At the r2SCAN+rVV10 level, ML GeSe (structure type: SnS) (at +4% strain along the armchair axis with the other axis held, uniform polarization reversal at fixed lattice) (remark: not checked against measurements) shows a switching barrier Eb of 523.87 meV per 4-atom cell.

According to DFT-PBEsol, ML SnSe (structure type: SnS) (at +1% biaxial strain, uniform polarization reversal at fixed lattice) (remark: not checked against measurements) has a switching barrier Eb of 0.32 meV per 4-atom cell.